O-covered Mo(110) (0.50 ML, threefold sites, 2×1), surface Mo atom (bonded to 2 O and 10 Mo, and to F of the adsorbate; 1.1 Å below the adsorbate-free surface's top heavy atom) beside the adsorbed product of the step WF6 → WF5* + F*, coverage 0.89 per nm²
functional: RPBE ΔSCF on r²SCAN+rVV10 geometries
remark: its lab check passed, but had no case like this; the product may have lower forms
Mo 3d5/2 core-level binding energy (CLBE, Fermi-level reference, aligned to one measured peak): 228.33 eV
Mo 3d5/2 binding energy shift relative to the substrate peak: 0.43 eV